formula & symmetry & method & mean atomic volume [Å^3/atom] \\
\hline
Na3Ba3SbBi2 & P-62m & DFT-PBEsol & 35.5 \\